Calculations on LaZn₄ in I4/mmm with DFT (PBEsol) yield a ρ_0λ along c of 12.16 10⁻¹⁶ Ω m². Calculations on Cd₂B in P3̄m1 (fixed Mg₂B cell) with DFT (PBEsol) yield a ρ_0λ along c of 11.32 10⁻¹⁶ Ω m². With DFT (r2SCAN), we obtain for HfVW in P4/nmm a ρ_0λ along c of 18.90 10⁻¹⁶ Ω m². Calculations on BaAu₃Ga in I4mm (fixed BaAu₃Si cell) with DFT (r2SCAN) yield a ρ_0λ along c of 21.93 10⁻¹⁶ Ω m². With DFT (r2SCAN), we obtain for Sr₂CaAl₃ in P4/mmm (fixed Sr₂CaMg₃ cell) a ρ_0λ along c of 20.37 10⁻¹⁶ Ω m². Calculations on VNb₂CN₂ in I4/mmm (fixed TiNb₂CN₂ cell) with DFT (r2SCAN) yield a ρ_0λ along c of 84.16 10⁻¹⁶ Ω m². With DFT (r2SCAN), we obtain for CTiV in P3̄m1 (superlattice with a 2 + 2 repeat) a ρ_0λ along c of 16.26 10⁻¹⁶ Ω m². Calculations on W₂InSi₃ in P4mm with DFT (r2SCAN) yield a ρ_0λ along c of 303.3 10⁻¹⁶ Ω m².